Computed values

[DFT (r2SCAN)] V8Mn (I4/mmm): mean Bader effective charge QB of V = 0.12 e, mean Bader effective charge QB of Mn = -0.96 e